| crystal | case | method | remark | ⟨d(H–Al)⟩ over 3 Al neighbors of the defect H [Å] |
|---|---|---|---|---|
| aluminum nitride | v_N–Hᵢ complex, C3v-symmetric defect, net charge +2 | PBEsol at r²SCAN's lattice | the H fills the vacancy | 2.024 |